{"compound": "Mo(CH2CHCH2)Cp(CO)2 adsorbed on Mo(110) precovered with 9.1 CO per nm²", "system": "1.75 nm² cell", "method": "optB88-vdW//rev-vdW-DF2", "remark": "the same calculation in rev-vdW-DF2 missed its lab check on clean surfaces; it may split as it lands", "change in adsorption energy relative to the clean surface (positive = weaker binding) [eV]": 2.09}
{"compound": "amorphous In-Ga-Zn oxide (In:Ga:Zn = 3:2:1)", "system": "O atom (neighbours Ga at 1.84 Å (which has 4 O), Zn at 1.96 Å (4 O), In at 2.04 Å (4 O); 2.72 Å from the defect) at an O vacancy (charge +2; the missing O was bonded to 2 In and 1 Zn; nearest metals In at 2.3 Å, In at 2.6 Å, Zn at 2.8 Å, Ga at 2.9 Å and Ga at 3.4 Å)", "method": "r2SCAN with half a core hole", "remark": "such values missed their lab check; a learned potential made the glass", "oxygen K-edge absorption threshold shift ΔE relative to the same atom in the absence of the defect [eV]": -0.55, "O K-edge XAS spectral centroid relative to that of the same atom in the absence of the defect [eV]": -0.27}